First-principles data

Formula & Symmetry & System & Theory & Remark & Substitutional energy [eV] \\
\hline
S6Sb3Sc & P21/m, no. 11 & chlorine substitutional on sulfur (Cl_S) (site 4 of 6), 1 in 24 & rVV10 & - & -0.10 \\
BaAg2GeSe4 & I222 & Bi substituting for Se, 1 in 16 & PET-MAD-S 1.6 (machine-learned potential) & - & 2.09 \\
IrPTe & Pbca, no. 61 & arsenic substitutional on phosphorus (As_P), 1 in 8 & HSE06 hybrid DFT & doubtful: it includes the strain energy of another functional's geometry & 0.27 \\
AgAl & Fmm2 & Pb substituting for Ag (site 2 of 4), 1 in 12 & HSE06 hybrid DFT & - & 1.11 \\
In3Ga5P8 & Amm2 & Si substituting for P (site 1 of 5), 1 in 16 & DFT-LDA & doubtful: it includes the strain energy of another functional's geometry & 1.58 \\
ordered In0.375Al0.625P & R3m, no. 160 & silicon substitutional on phosphorus (Si_P) (site 1 of 8), 1 in 24 & r2SCAN meta-GGA & - & 2.24 \\
CLaSi2W2 & P4/mmm, no. 123 & aluminum substitutional on silicon (Al_Si), 1 in 8 & PET-OMat-S (machine-learned potential) & - & 0.40 \\
ordered Cd0.25Hg0.75S0.25Te0.75 & R3m, no. 160 & gallium substitutional on cadmium (Ga_Cd), 1 in 4 & DFT (PBEsol) & - & 0.47 \\
stannite-type Cu2GeS4Zn & - & boron substitutional on germanium (B_Ge), 1 in 4 & HSE06 hybrid DFT & doubtful: it includes the strain energy of another functional's geometry & 1.06 \\
As3BiSe6 & P21/m, no. 11 & antimony substitutional on selenium (Sb_Se) (site 2 of 6), 1 in 24 & DFT-LDA & doubtful: it includes the strain energy of another functional's geometry & 1.23 \\
MgPbSn2Te4 & P2/m, no. 10 & bismuth substitutional on lead (Bi_Pb), 1 in 4 & DFT (PBEsol) & doubtful: it includes the strain energy of another functional's geometry & 0.71 \\
BaGe2NiRu & I-4m2, no. 119 & manganese substitutional on ruthenium (Mn_Ru), 1 in 5 & optB88-vdW & doubtful: it includes the strain energy of another functional's geometry & 0.72 \\
MnP4 & Cc & Ru substituting for Mn (site 2 of 2), 1 in 8 & r²SCAN+rVV10 & - & -0.35 \\
Fe3Te8 & R-3, no. 148 & chromium substitutional on iron (Cr_Fe), 1 in 9 & DFT (PBEsol) & - & 0.27 \\
SZr & P4/nmm, no. 129 & bromine substitutional on sulfur (Br_S), 1 in 16 & vdW-DF-cx & doubtful: it includes the strain energy of another functional's geometry & 2.05 \\
wurtz-stannite Cu2MnSe4Si & - & gallium substitutional on silicon (Ga_Si), 1 in 4 & HSE06 hybrid DFT & doubtful: it includes the strain energy of another functional's geometry & 0.21 \\
wurtzite-stannite CdCu2S4Sn & - & bismuth substitutional on cadmium (Bi_Cd), 1 in 4 & r²SCAN+SOC & doubtful: it includes the strain energy of another functional's geometry & 2.53 \\
PdSr4Zn3 & Pmm2, no. 25 & aluminum substitutional on zinc (Al_Zn) (site 3 of 3), 1 in 12 & DFT (PBEsol) & - & 0.13 \\
MoSi2-type PdTi2 & - & rhenium substitutional on palladium (Re_Pd), 1 in 9 & vdW-DF3-opt2 & doubtful: it includes the strain energy of another functional's geometry & 0.52 \\
FeIrLaSi2 & I-4m2, no. 119 & calcium substitutional on lanthanum (Ca_La), 1 in 5 & DFT (PBEsol) & - & 0.69 \\
skippenite (Bi2Se2Te) & R-3m, no. 166 & germanium substitutional on selenium (Ge_Se), 1 in 14 & rVV10 & - & 1.74 \\
Zn2TiO4 & P4322 & Ag substituting for Zn (6-fold site), 1 in 8 & r²SCAN+D3(BJ) & doubtful: it includes the strain energy of another functional's geometry & 3.84 \\
Al2GaIn3N6 & C2, no. 5 & cadmium substitutional on aluminum (Cd_Al), 1 in 8 & r2SCAN meta-GGA & - & 5.57 \\
ZrIr2In & P4/mmm & Hf substituting for Zr, 1 in 8 & HSE06 hybrid DFT & - & -0.10 \\
Br4KPdRb & Pmmm, no. 47 & chlorine substitutional on bromine (Cl_Br), 1 in 16 & r2SCAN meta-GGA & - & -0.27 \\
Nb5Ru & C2/m & Mo substituting for Nb (site 1 of 3), 1 in 20 & DFT (PBEsol) & - & 0.34 \\
As2Ba2Ge & P21/c, no. 14 & antimony substitutional on germanium (Sb_Ge), 1 in 8 & DFT (PBEsol) & - & 0.55 \\
ordered Sc0.6In0.2Ga0.2N & R3m, no. 160 & cadmium substitutional on indium (Cd_In), 1 in 4 & DFT-LDA & doubtful: it includes the strain energy of another functional's geometry & 1.71 \\
ordered In0.75Ga0.25Se & Cm, no. 8 & germanium substitutional on indium (Ge_In) (site 3 of 3), 1 in 12 & r²SCAN+rVV10 & doubtful: it includes the strain energy of another functional's geometry & 1.61 \\
Ag2Li2S4Ti & I-42m, no. 121 & zirconium substitutional on titanium (Zr_Ti), 1 in 4 & DFT (PBEsol) & - & -0.20 \\
ZrIr2Zn & Fm-3m & Au substituting for Ir, 1 in 16 & mBEEF & doubtful: it includes the strain energy of another functional's geometry & 0.93 \\
RbGaSbH & P3m1 & Si substituting for Sb, 1 in 9 & r²SCAN+D3(BJ) & doubtful: it includes the strain energy of another functional's geometry & 1.92 \\